Computed values

Y2Cu4Ge3Si (space group P-4m2) by DFT-HSE06 => calculated band-gap energy 0.00 eV
CsNaAgAs (space group P21/m) by r2SCAN+SOC => magnitude of the valence-band spin splitting 0.00 meV, k-linear spin-splitting coefficient of the valence band 0.00 eV Å, spin splitting of the conduction band 0.00 meV, CB spin-splitting coefficient α 0.00 eV Å
MnNi5Ga2 (space group I4/mmm) by DFT-r2SCAN => total magnetic moment per atom 0.00 μB/atom
MgPd5Cu2 (space group I4/mmm) by DFT-r2SCAN => average interband ε₂ between 800 and 2500 nm 29
La3Pd4Zn4 (space group C2/m) by DFT-r2SCAN => mean Bader charge on lanthanum atoms 1.54 e, mean Bader charge on palladium atoms -1.09 e, mean Bader charge on zinc atoms -0.06 e
AuO(OH) (space group P-1) by r2SCAN shifted to the HSE06 gap => refractive index at 589 nm in a direction 12° from the b axis 2.18, principal refractive index at 589 nm (25° from a) 2.33, refractive index at 589 nm at 17° to the c axis 2.56
CeMgSn (space group Pnma) by DFT-r2SCAN => mean Bader charge on cerium atoms 1.19 e, mean Bader charge on magnesium atoms 1.37 e, mean Bader charge on tin atoms -2.56 e
MgAg2Zn2 (space group C2/m) by DFT-r2SCAN => C_abs/V of a small sphere in water (400–700 nm) 11 μm²/μm³, C_abs/V of a small sphere in water (700–1350 nm) 3.0 μm²/μm³
Nb6Mo5Ge (space group Immm) by DFT-r2SCAN => colour parameter L* 82, redness (a*) 0.00, CIE 1976 b* coordinate 3, CIELAB chroma C* 3
La4SbTe2S (space group P2/m) by r2SCAN+rVV10 => 44 component of the elastic stiffness tensor in Voigt notation 53.6 GPa, 55 component of the elastic stiffness tensor in Voigt notation 52.6 GPa, 66 component of the elastic stiffness tensor in Voigt notation 36.3 GPa, 15 component of the elastic stiffness tensor in Voigt notation -23.9 GPa, 25 component of the elastic stiffness tensor in Voigt notation 24.2 GPa, 35 component of the elastic stiffness tensor in Voigt notation -0.2 GPa
Co2Ta9Se6 (space group P-62m) by DFT-r2SCAN => 11 component of the elastic stiffness tensor in Voigt notation 180 GPa, 12 component of the elastic stiffness tensor in Voigt notation 85.0 GPa, 13 component of the elastic stiffness tensor in Voigt notation 82.5 GPa, 33 component of the elastic stiffness tensor in Voigt notation 197 GPa, 44 component of the elastic stiffness tensor in Voigt notation 67.6 GPa
C10H9Cl2HgN3 (space group P-1) by r2SCAN+rVV10 => cell volume per atom 11.2 Å^3/atom